Computed values

r²SCAN gives an O atom (bonded to 1 Ga and 2 Zn; 3.83 Å from the defect) at interstitial H (charge -1; as a hydroxyl; nearest metals Zn at 2.4 Å, Zn at 2.4 Å, Ga at 2.7 Å, In at 3.0 Å and Zn at 3.4 Å) in amorphous InGaZnO4 of low density (5.24 g/cm³) (remark: not checked against measurements; a learned potential made the glass; metals trap two of the electrons, and in HSE06 such forms are almost never as stable as charge +1; includes a lasting rearrangement of the glass; without the cell's charged background, about 0.2 eV higher per unit of positive charge; with the core hole its sign may differ) an initial-state O 1s binding-energy shift (relative to its element's mean in the defect-free film) of -0.41 eV and an initial-state O 1s binding-energy shift (relative to the same atom without the defect) of -0.10 eV.